{"compound": "C12H16CaCl2N4O4", "space_group": "C2/c", "method": "r2SCAN+rVV10", "H 1s orbital occupancy per atom": 0.6, "occupied H 1s band center relative to the valence band maximum [eV]": -5.72, "Cl 3p orbital occupancy per atom": 5.7, "occupied Cl 3p band center relative to the valence band maximum [eV]": -0.68}
{"compound": "Cs3BeF5", "space_group": "I4/mcm", "method": "r²SCAN", "Cs 5p orbital occupancy per atom": 5.9, "occupied Cs 5p band center relative to the valence band maximum [eV]": -5.29, "F 2p orbital occupancy per atom": 5.8, "occupied F 2p band center relative to the valence band maximum [eV]": -1.56}
{"compound": "Pd2TiIn", "space_group": "Fm-3m", "method": "r²SCAN", "Pd 4d orbital occupancy per atom": 9.3, "EF-referenced center of mass of the occupied Pd 4d partial DOS [eV]": -3.59, "Ti 3d orbital occupancy per atom": 2.7, "EF-referenced center of mass of the occupied Ti 3d partial DOS [eV]": -2.12, "In 5s orbital occupancy per atom": 1.1, "EF-referenced center of mass of the occupied In 5s partial DOS [eV]": -6.56}
{"compound": "Sr2Pt3AuGe4", "space_group": "P-4m2", "method": "r²SCAN", "Pt 5d orbital occupancy per atom": 9.1, "EF-referenced center of mass of the occupied Pt 5d partial DOS [eV]": -3.70, "Au 5d orbital occupancy per atom": 9.6, "EF-referenced center of mass of the occupied Au 5d partial DOS [eV]": -5.25, "Ge 4s orbital occupancy per atom": 1.6, "EF-referenced center of mass of the occupied Ge 4s partial DOS [eV]": -8.92}
{"compound": "MnGeO", "space_group": "P1", "method": "r²SCAN", "O 2p orbital occupancy per atom": 5.1, "EF-referenced center of mass of the occupied O 2p partial DOS [eV]": -5.07}
{"compound": "Y12Ni5Sn", "space_group": "Immm", "method": "r²SCAN", "Y 4d orbital occupancy per atom": 2.1, "EF-referenced center of mass of the occupied Y 4d partial DOS [eV]": -1.54, "Ni 3d orbital occupancy per atom": 8.9, "EF-referenced center of mass of the occupied Ni 3d partial DOS [eV]": -2.05, "Sn 5s orbital occupancy per atom": 1.4, "EF-referenced center of mass of the occupied Sn 5s partial DOS [eV]": -7.60}
{"compound": "Ti2NiPd9", "space_group": "P4/mmm", "method": "r²SCAN", "Ti 3d orbital occupancy per atom": 2.6, "EF-referenced center of mass of the occupied Ti 3d partial DOS [eV]": -2.57, "Ni 3d orbital occupancy per atom": 8.6, "EF-referenced center of mass of the occupied Ni 3d partial DOS [eV]": -2.48, "Pd 4d orbital occupancy per atom": 9.3, "EF-referenced center of mass of the occupied Pd 4d partial DOS [eV]": -3.01}
{"compound": "CsHgIn2Br8", "space_group": "R-3", "method": "r2SCAN+rVV10", "In 5p orbital occupancy per atom": 1.5, "Br 4p orbital occupancy per atom": 5.4, "occupied Br 4p band center relative to the valence band maximum [eV]": -2.93}
{"compound": "Pd4BiAs3", "space_group": "Imm2", "method": "r²SCAN", "Pd 4d orbital occupancy per atom": 9.2, "EF-referenced center of mass of the occupied Pd 4d partial DOS [eV]": -3.66, "Bi 6s orbital occupancy per atom": 1.9, "EF-referenced center of mass of the occupied Bi 6s partial DOS [eV]": -10.96, "Bi 6p orbital occupancy per atom": 2.9, "EF-referenced center of mass of the occupied Bi 6p partial DOS [eV]": -3.48}
{"compound": "Nb5Mo4Pd", "space_group": "P4/mmm", "method": "r²SCAN", "Nb 4d orbital occupancy per atom": 4.1, "EF-referenced center of mass of the occupied Nb 4d partial DOS [eV]": -2.33, "Mo 4d orbital occupancy per atom": 5.3, "EF-referenced center of mass of the occupied Mo 4d partial DOS [eV]": -2.15, "Pd 4d orbital occupancy per atom": 9.1, "EF-referenced center of mass of the occupied Pd 4d partial DOS [eV]": -4.03}
{"compound": "Na3AgO2", "space_group": "Ibam", "method": "r²SCAN", "Ag 4d orbital occupancy per atom": 9.7, "occupied Ag 4d band center relative to the valence band maximum [eV]": -3.79, "O 2p orbital occupancy per atom": 5.3, "occupied O 2p band center relative to the valence band maximum [eV]": -1.95}
{"compound": "La8CoRuIr2", "space_group": "P2/m", "method": "r²SCAN", "Ru 4d orbital occupancy per atom": 7.4, "EF-referenced center of mass of the occupied Ru 4d partial DOS [eV]": -2.04, "Ir 5d orbital occupancy per atom": 8.0, "EF-referenced center of mass of the occupied Ir 5d partial DOS [eV]": -2.95}